According to r²SCAN, Ge1 Nb3 S6 (P6_3/mcm, no. 193) has a spectral width of the hyperbolic regime of 0.01 eV and a ⟨ε2^inter⟩ (800–2500 nm) of 2.0.
At the r²SCAN level, intermetallic ScPt6Zn5 (Cmmm, no. 65) shows a spectral width of the hyperbolic regime of 0.00 eV and a ⟨ε2^inter⟩ (800–2500 nm) of 27.
At the r2SCAN+rVV10 level, As1 La8 P3 Se4 (R-3m, no. 166) shows a spectral width of the hyperbolic regime of 0.00 eV and a ⟨ε2^inter⟩ (800–2500 nm) of 2.3.
At the r²SCAN level, intermetallic Mg3Pt12In (P4/mmm, no. 123) shows a spectral width of the hyperbolic regime of 0.00 eV and a ⟨ε2^inter⟩ (800–2500 nm) of 36.
At the r²SCAN level, La3Ni4Zn7 (C2/m) shows a spectral width of the hyperbolic regime of 0.00 eV and a ⟨ε2^inter⟩ (800–2500 nm) of 45.
According to r²SCAN, praseodymium cobalt boride (PrCo4B) (P6/mmm, no. 191) has a spectral width of the hyperbolic regime of 0.00 eV and a ⟨ε2^inter⟩ (800–2500 nm) of 46.
At the r²SCAN level, intermetallic YMg5Au2 (Immm, no. 71) shows a spectral width of the hyperbolic regime of 0.00 eV and a ⟨ε2^inter⟩ (800–2500 nm) of 37.
At the r2SCAN+U level, Ag2CrO2 (P-3m1) shows a spectral width of the hyperbolic regime of 0.77 eV and a ⟨ε2^inter⟩ (800–2500 nm) of 11.
At the r²SCAN level, CaPdAu3 (Cmcm) shows a spectral width of the hyperbolic regime of 0.00 eV and a ⟨ε2^inter⟩ (800–2500 nm) of 32.
At the r²SCAN level, intermetallic AgIn6Ga2 (C2/m, no. 12) shows a spectral width of the hyperbolic regime of 0.00 eV and a ⟨ε2^inter⟩ (800–2500 nm) of 92.
At the r²SCAN level, intermetallic SrMg2In2 (P4/nmm, no. 129) shows a spectral width of the hyperbolic regime of 0.00 eV and a ⟨ε2^inter⟩ (800–2500 nm) of 24.
According to r²SCAN, intermetallic YAg5Zn7 (Imm2, no. 44) has a spectral width of the hyperbolic regime of 0.00 eV and a ⟨ε2^inter⟩ (800–2500 nm) of 62.
According to r2SCAN+rVV10, La2CuSe (Cmcm) has a spectral width of the hyperbolic regime of 0.00 eV and a ⟨ε2^inter⟩ (800–2500 nm) of 31.
According to r²SCAN, NiCuGa6 (Cmmm) has a spectral width of the hyperbolic regime of 0.00 eV and a ⟨ε2^inter⟩ (800–2500 nm) of 38.
According to r²SCAN, ZnIn8Sn2 (C2/m) has a spectral width of the hyperbolic regime of 0.00 eV and a ⟨ε2^inter⟩ (800–2500 nm) of 68.
At the r²SCAN level, magnesium gallium silicide (MgGaSi) (Pnma, no. 62) shows a spectral width of the hyperbolic regime of 0.00 eV and a ⟨ε2^inter⟩ (800–2500 nm) of 47.
At the r²SCAN level, SrPdGe3 (I4mm) shows a spectral width of the hyperbolic regime of 0.00 eV and a ⟨ε2^inter⟩ (800–2500 nm) of 30.
At the r²SCAN level, intermetallic Ni4RuGa5 (P4/mmm, no. 123) shows a spectral width of the hyperbolic regime of 0.00 eV and a ⟨ε2^inter⟩ (800–2500 nm) of 28.
At the r²SCAN level, intermetallic Ca3Rh (Pnma, no. 62) shows a spectral width of the hyperbolic regime of 0.00 eV and a ⟨ε2^inter⟩ (800–2500 nm) of 32.
At the r²SCAN level, intermetallic Y6Rh5Ir (Cmmm, no. 65) shows a spectral width of the hyperbolic regime of 0.00 eV and a ⟨ε2^inter⟩ (800–2500 nm) of 36.
At the r²SCAN level, intermetallic V2Ni9Sn (P4/mmm, no. 123) shows a spectral width of the hyperbolic regime of 0.00 eV and a ⟨ε2^inter⟩ (800–2500 nm) of 56.
According to r²SCAN, intermetallic PtCu2Zn8 (Imm2, no. 44) has a spectral width of the hyperbolic regime of 0.00 eV and a ⟨ε2^inter⟩ (800–2500 nm) of 46.
According to r²SCAN, intermetallic Mg4Pd5Al (P4/mmm, no. 123) has a spectral width of the hyperbolic regime of 0.00 eV and a ⟨ε2^inter⟩ (800–2500 nm) of 25.
According to r²SCAN, strontium calcium rhodium silicide (SrCaRh2Si2) (P4mm, no. 99) has a spectral width of the hyperbolic regime of 0.00 eV and a ⟨ε2^inter⟩ (800–2500 nm) of 19.
According to r²SCAN, titanium platinum oxide (Ti3PtO) (Cmcm, no. 63) has a spectral width of the hyperbolic regime of 0.00 eV and a ⟨ε2^inter⟩ (800–2500 nm) of 45.
According to r²SCAN, lanthanum palladium platinum germanide (La2Pd4PtGe3) (P-4m2, no. 115) has a spectral width of the hyperbolic regime of 0.00 eV and a ⟨ε2^inter⟩ (800–2500 nm) of 34.
At the r²SCAN level, intermetallic Ca2YCu9 (P6_3/mmc, no. 194) shows a spectral width of the hyperbolic regime of 0.00 eV and a ⟨ε2^inter⟩ (800–2500 nm) of 44.
At the r²SCAN level, Sr2Ag2Zn15 (R-3m) shows a spectral width of the hyperbolic regime of 0.00 eV and a ⟨ε2^inter⟩ (800–2500 nm) of 57.
At the r²SCAN level, sodium iridium boride (NaIr3B2) (P6/mmm, no. 191) shows a spectral width of the hyperbolic regime of 0.00 eV and a ⟨ε2^inter⟩ (800–2500 nm) of 23.
At the r²SCAN level, intermetallic CaAg2Sn3 (Immm, no. 71) shows a spectral width of the hyperbolic regime of 0.00 eV and a ⟨ε2^inter⟩ (800–2500 nm) of 56.
According to r²SCAN, intermetallic Zn2Ga3 (C2/m, no. 12) has a spectral width of the hyperbolic regime of 0.00 eV and a ⟨ε2^inter⟩ (800–2500 nm) of 71.
At the r²SCAN level, intermetallic Ta5Nb (Cmmm, no. 65) shows a spectral width of the hyperbolic regime of 0.00 eV and a ⟨ε2^inter⟩ (800–2500 nm) of 7.7.